Computed values

r2SCAN meta-GGA predicts that N at the (11-21)[1-100] symmetric tilt grain boundary in hcp Ru (interstitial, 4.77 solute atoms per nm²) (remark: the solute changed the boundary's structure) has a smallest distance between an nitrogen atom and any ruthenium atom of 1.92 Å, a Bader partial charge on the N solute of -1.03 e and a dilation normal to the GB plane relative to the clean GB of 0.26 Å.